DFT results

Within LAK on r²SCAN geometries, an In atom (neighbours O at 2.11, 2.13, 2.13, 2.16 and 2.21 Å; nearest metal Zn at 3.02 Å; 6.9 Å from the defect) at an O vacancy holding one H (charge 0; as H on metal; the missing O was bonded to 2 Ga and 1 Zn; nearest metals Ga at 1.8 Å, Ga at 1.8 Å, In at 3.0 Å, Zn at 3.1 Å and Zn at 4.0 Å) in amorphous InGaZnO4 of low density (5.24 g/cm³) (remark: a learned potential made the glass; this form is never the stable one in HSE06) is found to have a s-orbital spin population in the atom's PAW sphere of 0.001 electrons, a p spin population ρp inside the atom's PAW sphere of 0.001 electrons and an atomic d spin population ρd within the PAW radius of 0.000 electrons.